When Ba2TiMoO6 (I4/mmm) is calculated with r2SCAN+U, the highest magnetic moment on any atom is 1.05 Bohr magnetons, the saturation magnetisation μ_0M_s is 0.00 T and the energy of the lowest non-ferromagnetic order relative to the ferromagnetic state is -67.1 meV per magnetic atom.
We ran r2SCAN on YbTaO2N (Pnma, no. 62) (remark: the magnetic order is undecided) and found that its highest magnetic moment on any atom is 0.13 Bohr magnetons, its saturation magnetisation μ_0M_s is 0.02 T, its Fermi-level spin polarization magnitude is 82 % and its energy of the lowest non-ferromagnetic order relative to the ferromagnetic state is 3 meV per magnetic atom.
When La2Co9Ni8 (R-3m) is calculated with r2SCAN, the highest magnetic moment on any atom is 1.91 Bohr magnetons, the saturation magnetisation μ_0M_s is 0.90 T, the Fermi-level spin polarization magnitude is 61 % and the energy of the lowest non-ferromagnetic order relative to the ferromagnetic state is 110.2 meV per magnetic atom.
We ran r2SCAN on Cs2EuF6 (I4/mmm) and found that its highest magnetic moment on any atom is 5.38 Bohr magnetons, its saturation magnetisation μ_0M_s is 0.29 T and its energy of the lowest non-ferromagnetic order relative to the ferromagnetic state is 0.0 meV per magnetic atom.
When NiF3 (R-3, no. 148) is calculated with r2SCAN, the highest magnetic moment on any atom is 1.57 Bohr magnetons, the saturation magnetisation μ_0M_s is 0.27 T and the energy of the lowest non-ferromagnetic order relative to the ferromagnetic state is 12.1 meV per magnetic atom.
When VReMn (I4mm, no. 107) is calculated with r2SCAN, the highest magnetic moment on any atom is 3.01 Bohr magnetons, the saturation magnetisation μ_0M_s is 0.00 T, the Fermi-level spin polarization magnitude is 0.0 % and the energy of the lowest non-ferromagnetic order relative to the ferromagnetic state is -116 meV per magnetic atom.
We ran r2SCAN+U on WReF8 (Cmmm, no. 65) and found that its highest magnetic moment on any atom is 1.34 Bohr magnetons, its saturation magnetisation μ_0M_s is 0.00 T and its energy of the lowest non-ferromagnetic order relative to the ferromagnetic state is -107 meV per magnetic atom.
We ran r2SCAN on MnPtO4 (I41md, no. 109) and found that its highest magnetic moment on any atom is 2.40 Bohr magnetons, its saturation magnetisation μ_0M_s is 0.00 T and its energy of the lowest non-ferromagnetic order relative to the ferromagnetic state is -31 meV per magnetic atom.